r2SCAN gives SrLaAl₆ (#187) an atomic volume of 23.1 Å³ per atom.